Computed values

crystal  theory  shortest adatom–W bond length at the saddle point of the hop with the lowest activation energy [angstrom]  zTS − z_top(clean) for the lowest-barrier hop [angstrom]  Bader charge at the saddle point of the lowest-barrier hop [e]  adatom local spin magnetic moment, magnitude, by Hirshfeld analysis at the saddle of the minimum-barrier hop [Bohr magnetons]
B/W(110) (single adatom)  r2SCAN+rVV10  2.06  1.46  -0.60  0.00